DFT results

* hydrolysis of the In–As bond in the InAs cluster model InCl$_{2}$(H$_{2}$O)-AsH$_{2}$ by H2O in aqueous solution, hydrolytic cleavage in neat water with 3 additional explicit waters: LC-ωPBE-D3(BJ)/SMD//B3LYP-D4 (remark: this method missed its lab check; includes the metal's uptake of water; the metal may hold too few waters) relative Gibbs energy of the pre-reactive complex (25 °C, separated reactants as zero) 4.2 kJ/mol, relative Gibbs free energy of transition state 1 (H transfer, 25 °C, separated reactants = 0) 69.8 kJ/mol, free energy of the intermediate with respect to the isolated reactants at 25 °C (bond unbroken, no new group on the metal center except water) 29.4 kJ/mol, G$_{rel}$(TS2) at 25 °C (In–As bond rupture, isolated reactants = 0) 44.8 kJ/mol, ΔG of the product complex vs. separated reactants (25 °C) 36.5 kJ/mol
* atomic N on the stepped Mo(321) surface, N at its most stable site, 1.8 atoms/nm²: BEEF-vdW on rescaled rev-vdW-DF2 geometries (remark: the same calculation in rev-vdW-DF2 missed its lab check on pure metals) nitrogen adsorption energy ΔE$_{ads}$ referenced to NH$_{3}$(g) − 3/2 H$_{2}$(g) (negative values are exothermic) -0.59 eV